Formula  Space group  Method  Remark  Energy of mixing from HfFe5 and HfNi5 in the F-43m structure [meV/atom]
HfFe2Ni3  Imm2  RPA@PBEsol  doubtful: it includes the strain energy of another functional's geometry  32.07